bond-breaking step that turns adsorbed AlCl2F into adsorbed AlCl2 plus fluorine adatom on Al/Rh-terminated RhAl(110)
functional: RPBE//rev-vdW-DF2
reaction barrier measured from the adsorbed reactant: 0.63 eV
saddle-point energy with respect to the gaseous reactant: -0.52 eV

hydrolytic Si–Cl bond cleavage by aqueous acid (H3O⁺) in the SiH2(SiH3)–Cl cluster model of halogen-etched Si, 3 further explicit waters, etchant at 1 mol/L, associative path
functional: DLPNO-CCSD(T)/CBS//B3LYP-D4 plus ωB97M-V/SMD solvation
remark: this method missed its lab check; the change with temperature is unreliable; probably too high, as the hydronium must stay beside the bond
per-bond log10 TST rate (rate in s⁻¹) for 1 M etchant at T = 80 °C: -0.3
per-bond log10 TST rate (rate in s⁻¹) for 1 M etchant at T = 160 °C: 0.3

reaction Ni(CH2CHCH2)(Cp)* → Ni(CH2CHCH2)* + (Cp)* on Ni(111)
functional: harmonic transition-state theory on RPBE//rev-vdW-DF2
remark: the saddle is mainly another motion than the bond's breaking
log10 kb (s⁻¹ per site, unit coverages) at 300 °C: -5.3
common logarithm of the reaction probability per molecule striking the surface from the gas at 300 °C: -15.6

reaction Mo(N(CH3)2)3N* → Mo(N(CH3)2)2N* + N(CH3)2* on Mo/N-terminated β-Mo2N(001)
functional: harmonic transition-state theory on optB88-vdW//rev-vdW-DF2
remark: the same calculation in rev-vdW-DF2 missed its lab check on barriers
base-10 logarithm of the forward reaction rate constant in s⁻¹ at 200 °C: 6.5
base-10 logarithm of the forward reaction rate constant in s⁻¹ at 300 °C: 7.7
base-10 logarithm of the forward reaction rate constant in s⁻¹ at 400 °C: 8.5
log10 kb (s⁻¹ per site, unit coverages) at 300 °C: 6.6

gas-phase dissociative ionization e⁻ + Au(PMe3) → Au + PMe3⁺ + 2 e⁻
functional: B2GP-PLYP-D3(BJ)//ωB97X-D3(BJ)
remark: not checked against measurements
0 K thermochemical threshold energy: 9.16 eV

C2H6 adsorbed on freestanding graphene, coverage 0.77 per nm², intact
functional: r2SCAN+rVV10
adsorption energy, negative when adsorption is favourable: -0.20 eV

amorphous Ga-Zn oxide (Ga:Zn = 1:5)
functional: r2SCAN
remark: a learned potential made the glass
mean net Bader charge of Ga: 1.92 e
mean net Bader charge of Zn: 1.29 e
mean net Bader charge of O: -1.29 e

amorphous phase of In-Ga-Zn-O with 2:1:1 cation stoichiometry, O atom (bonded to 2 In and 1 Zn; 3.30 Å from the defect) at interstitial H (charge -1; as H on metal; nearest metals In at 1.7 Å, Zn at 2.3 Å, Ga at 3.0 Å, In at 3.4 Å and In at 3.4 Å)
functional: LAK on r2SCAN geometries
remark: such values missed their lab check; a learned potential made the glass; usually not the lowest form at this charge
C_Q (e²qQ/h) of ¹⁷O: 4.08 MHz

diamond cubic Si (Fd-3m), Pt_Si center, charge +1, 1 unpaired electron, no free-carrier scattering, 1e20 defects/cm³
functional: r2SCAN + T-matrix and Boltzmann transport
remark: this method missed its lab check on dopants that give free carriers; leaves out scattering by the defect's spin or reorientation; rough, as its electronic state depends on the k-points
κph at 300 K for a 20 nm phonon-boundary scattering length: 11.9 W/mK
κph at 300 K for a 100 nm phonon-boundary scattering length: 20.2 W/mK
κph at 300 K for a 1000 nm phonon-boundary scattering length: 26.5 W/mK

wurtzite AlN with 27.1% Sc on the cation sublattice, stress-free, one quasi-random Al35Sc13N48 cell
functional: r2SCAN+rVV10
V per cation: 22.60 Å^3
c/a ratio: 1.551
mean internal coordinate u: 0.3911

InAs (F-43m) with C on 6.25% of the As sites (1.1×10²¹ cm⁻³), periodic array of neutral dopants, at the undoped r2SCAN+rVV10 lattice, no spin-orbit coupling
functional: HSE06 on r2SCAN geometries
remark: not checked against measurements
v_doped/v_undoped (band velocity at the Fermi surface, supercell folding corrected): 0.96
unfolded spectral weight at the Fermi level: 95 %
C-projected weight of the band at EF: 3.1 %
projection of the pristine host band onto the atom the dopant replaces, at the Fermi surface: 4.6 %

loss of O⁻ from SiOBr on gas-phase electron attachment to leave neutral SiBr
functional: CCSD(T)//ωB97X-D3(BJ)
remark: not checked against measurements
0 K thermochemical threshold energy: 4.18 eV

clean (111) surface of rhodium, surface Rh atom (bonded to 9 Rh, and to S of the adsorbate; 0.1 Å above the adsorbate-free surface's top heavy atom) beside intact adsorbed SOCl2, coverage 1.01 per nm²
functional: r2SCAN+rVV10
remark: at best metastable, as a reacted form is lower
shortest Rh–Rh bond length: 2.68 Å
largest bond length d(Rh–Rh): 2.76 Å
length of the Rh-S bond to the adsorbed species: 2.11 Å

slab model of the monoclinic HfO2 (-101) surface (P21/c, free-standing, 8 cation layers), with 1 HF taken up on each face per 35 Å² cell
functional: r2SCAN+rVV10
remark: not checked against measurements
bond length averaged over cation layer 1 as counted from each of the two surfaces: 2.075 Å
bond length averaged over cation layer 2 as counted from each of the two surfaces: 2.125 Å
bond length averaged over cation layer 3 as counted from each of the two surfaces: 2.126 Å
bond length averaged over cation layer 4 as counted from each of the two surfaces: 2.125 Å

amorphous phase of In-Ga-Zn-O with 4:1:1 cation stoichiometry, H atom (neighbours Ga at 1.79 Å (which has 4 O), In at 1.84 Å (5 O); nearest O at 2.47 and 2.49 Å) at an O vacancy holding one H (charge 0; as H on metal; the missing O was bonded to 1 In and 2 Ga; nearest metals In at 1.9 Å, Zn at 2.0 Å, In at 2.4 Å, In at 2.5 Å and Ga at 3.4 Å)
functional: LAK on r2SCAN geometries
remark: a learned potential made the glass; the structure isn't a minimum in HSE06; this form is never the stable one in HSE06
local s spin magnetization inside the PAW sphere: 0.002 electrons

amorphous phase of In-Ga-Zn-O with 2:2:1 cation stoichiometry, H atom (neighbours Zn at 1.59 Å (which has 2 O), In at 2.30 Å (5 O); nearest O at 2.52 and 2.73 Å) at interstitial H (charge -1; as H on metal; nearest metals Zn at 1.6 Å, In at 2.3 Å, In at 2.6 Å, Ga at 3.4 Å and In at 3.6 Å)
functional: r2SCAN
remark: such values missed their lab check, which had only other elements; a learned potential made the glass; usually not the lowest form at this charge
electric quadrupole coupling constant C_Q of the ²H nucleus: 0.063 MHz
quadrupolar asymmetry: 0.12

rhodium cluster (4 atoms) on SiO2 (α-cristobalite, (101) surface, 4.9 Si-CH3 per nm²), lowest form found, unreacted with the surface
functional: r2SCAN+rVV10
remark: this method missed its lab check; rests on an intact structure that is metastable against reacting with the surface
energy per atom relative to the bulk metal: 2.99 eV
Eb/n relative to isolated gas-phase atoms (positive = bound): 2.80 eV
fragmentation energy into adsorbed clusters of 2 and 2 atoms: 3.54 eV

the reaction SiClF* → SiCl* + F* on Si/Ti-terminated Ti5Si3(0001)
functional: harmonic transition-state theory on RPBE//rev-vdW-DF2
remark: its magnetic state may differ from rev-vdW-DF2's; the program warned about an electronic state; the barrier may be too low, as DFT didn't follow the whole path
log10 kb (s⁻¹ per site, unit coverages) at 300 °C: 5.6

a-Si2N2O (NH2: 1.7 nm⁻², OH: 3.4 nm⁻², NH: 3.4 nm⁻²), reaction O-H* + MoCl5 → O-MoCl4* + HCl at a full inhibitor layer of (dimethylamino)trimethylsilane (bound by SiMe3(NMe2) + H* → SiC3H9* + C2H7N; 2.5 per nm²), less one molecule per cell,, 1.18 nm² cell, gas at 10 Pa
functional: transition-state theory on r2SCAN+rVV10
remark: not checked against measurements; an unconfirmed saddle; its edge-sharing tetrahedra may be unusually reactive; one patch of a glass that a learned potential made; the slab has a lower form; with estimated vibrations
Arrhenius parameter Ea for the rate constant from the adsorbed state at 400 °C: 0.47 eV
log₁₀ of the Arrhenius prefactor for the surface reaction starting from the adsorbed state, in s⁻¹, at 400 °C: 9.3
log10[k(400 °C)/s⁻¹] for the adsorbed precursor state reacting: 5.8
log10(k_rev/s⁻¹) at 400 °C: -1.7
log10 of the reactive sticking coefficient at 400 °C: -6.3

beta-Si3N4, V_Si center, charge 0, spin 1, about Cs symmetry, nucleus: Si with 4 N at 1.70 to 1.74 Å, 1.7 Å from the atom with the most spin, mean of 2 alike
functional: DD-PBE0 on HSE06 geometries
net unpaired spin inside the atomic Voronoi polyhedron: 0.006 electrons

the gas-phase reaction TeHEt → TeH + Et
functional: a collision-limit estimate on PBE0-D3(BJ)
remark: not checked against measurements; spin-orbit coupling is treated only roughly
upper-limit estimate of log10(k∞ / s⁻¹) at T = 200 °C: -5.1
upper-limit estimate of log10(k∞ / s⁻¹) at T = 300 °C: -1.2
upper-limit estimate of log10(k∞ / s⁻¹) at T = 400 °C: 1.6

ordered Ga0.25Al0.75P (P-43m), Mo_Al center, an ordered alloy
functional: r2SCAN with HSE06 band edges
ZPL (h⁺ capture at q = 0): 1.37 eV
E_rel (h⁺ capture at q = 0): 0.09 eV
free-to-bound emission linewidth at 300 K (hole capture in charge state 0): 0.16 eV

tetragonal (P42/nmc) HfO2 with Y on 6.25% of the cation sites and compensating vacancies on 1.56% of the O sites, with the dopants filling adjacent cation planes in turn, normal to the polar phase's b axis, stress-free, Hf30Y2O63 cell
functional: LDA
remark: the tetragonal cell is distorted, and is tetragonal only on average
pseudocubic short-axis length: 5.026 Å
intermediate pseudocubic lattice parameter: 5.037 Å
length of the longest pseudocubic cell edge: 5.093 Å

monoclinic (P21/c) HfO2 with Nb on 6.25% of the cation sites and N on 3.12% of the anion sites, stress-free, one quasi-random Hf30Nb2O62N2 cell
functional: LDA
remark: not checked against measurements
ΔE vs. Pca2_1: -59.1 meV per formula unit

bare W(110), ordered monolayer of the thiol C2H6S (R-SH → RS* + ½ H2, R = ethyl), 4.04 molecules per nm², 2 per cell
functional: optB88-vdW on rev-vdW-DF2 geometries
remark: not checked against measurements; noisy by about 0.05 eV
substrate work function before coating: 5.07 eV

wurtzite Al0.75Sc0.25N with 2.08% B on the cation sublattice, stress-free, one quasi-random Al35Sc12BN48 cell, lowest unconstrained path found for polarization reversal in 48 formula units
functional: HSE06 on r2SCAN+rVV10 geometries
calculated bandgap (at the transition state): 4.09 eV

Ru (P63/mmc), free-standing 1.51 nm diameter [2-1-10] nanowire, 36 atoms per repeat
functional: PBEsol on rescaled r2SCAN geometries
remark: functionals differ widely on its moments; its moments gain little, and may vanish with more k-points
maximum atomic magnetic moment: 0.00 Bohr magnetons

amorphous phase of In-Ga-Zn-O with 3:2:1 cation stoichiometry, Ga atom (bonded to 4 O; 3.93 Å from the defect) (the higher in coupling of 2 such) at an O vacancy holding one H (charge +1; as H on metal; the missing O was bonded to 3 In and 1 Ga; nearest metals Ga at 2.1 Å, In at 2.2 Å, In at 2.3 Å, In at 2.6 Å and Zn at 3.6 Å)
functional: HSE06 on r2SCAN geometries
remark: such values missed their lab check; a learned potential made the glass
⁷¹Ga quadrupolar coupling constant C_Q: 29.5 MHz

ZrO2:Ce (Pca2₁, Ce on 6.25% of cation sites), (001) film at -3% biaxial strain, one quasi-random Zr30Ce2O64 cell
functional: r2SCAN
remark: not checked against measurements
mean static k value at fixed strain: 24.7
out-of-plane static dielectric constant at fixed strain: 28.4
direction-averaged optical permittivity: 5.18
εaa(0) at fixed strain, a being the long axis: 20.9
clamped static relative permittivity along b: 24.9
clamped static relative permittivity along the polar axis c: 28.4

NiAl (Pm-3m)
functional: PBEsol
a-axis length: 2.864 Å
measured: a = 2.88 Å (B2, kappa-iii precipitate in cast nickel-aluminium bronze)

monoclinic (P21/c) ZrO2 with Mg on 6.25% of the cation sites and compensating vacancies on 3.12% of the O sites, clamped to the polar phase's (001) plane at -2% biaxial strain, in its own lowest orientation, one quasi-random Zr30Mg2O62 cell
functional: r2SCAN
remark: not checked against measurements
calculated bandgap (counting any defect levels): 4.21 eV

gaseous SnH3Cl, name: chlorotrihydridotin
functional: binary-encounter-Bethe (BEB) theory on Hartree-Fock orbitals with an ωB97M-V threshold
remark: not checked against measurements
Maxwellian EII rate coefficient at kT_e = 2 eV: 1.9e-16 m³/s
Maxwellian EII rate coefficient at kT_e = 3 eV: 1.8e-15 m³/s
Maxwellian EII rate coefficient at kT_e = 5 eV: 1.3e-14 m³/s
Maxwellian EII rate coefficient at kT_e = 10 eV: 6.5e-14 m³/s